Formula; Space group; Case; Functional; Result
diamond cubic Si; Fd-3m; point defect Fe_Si, spin-5/2 center with charge -1 and near-Td symmetry; HSE06; "combined contribution of all iron atoms to the net spin magnetisation 3.85 electrons; combined contribution of all silicon atoms to the net spin magnetisation 1.15 electrons"
rutile TiO2; P42/mnm; Fe on Ti's site, charge +2, spin 2, about Cs symmetry; HSE06; "combined contribution of all iron atoms to the net spin magnetisation 2.54 electrons; combined contribution of all oxygen atoms to the net spin magnetisation 1.51 electrons; combined contribution of all titanium atoms to the net spin magnetisation -0.05 electrons"